First-principles data

Compound; Symmetry; System; Functional; Remark; Surface energy σ [J m⁻²]
(100)-oriented Ir2PdSi2 surface; P4/mbm; 17.5 Å film; BLYP; doubtful: it includes the strain energy of another functional's geometry; 1.49
(100)-oriented CoTe2 surface; C2/m; 9.6 Å film; r2SCAN; -; 0.49